r²SCAN predicts that grain-boundary Br in bcc Mo, S3 (111)[11̄0] symmetric tilt boundary (solute on the most highly compressed Mo site, 0.69 nm² of boundary per solute atom) (remark: this method missed its lab check) has an impurity segregation energy with respect to the substitutional position in bulk Mo (negative = attractive) of -1.41 eV.